According to r2SCAN, F at the (10-12)[1-210] symmetric tilt grain boundary in hcp Ru (1.46 solute atoms per nm²) (remark: this method missed its lab check) has a solute segregation energy from its most stable site in bulk Ru to the most favourable segregation site (negative for exothermic segregation) of -1.14 eV.